Simulation summary

Formula	System	Functional	Remark	¹¹⁵In NQCC (C_Q) [MHz]	Quadrupolar asymmetry parameter η<sub>Q</sub>
amorphous InGaZnO4 (cooled at 270 K/ps)	In atom (bonded to 5 O and 1 H; to 5 O without the defect; 1.88 Å from the defect) at interstitial H (charge -1; as H on metal; nearest metals Zn at 1.6 Å, In at 1.9 Å, Zn at 2.9 Å, In at 3.1 Å and Ga at 3.2 Å)	DFT (r2SCAN)	such values missed their lab check, which had only other elements; a learned potential made the glass; usually not the lowest form at this charge	-215	0.56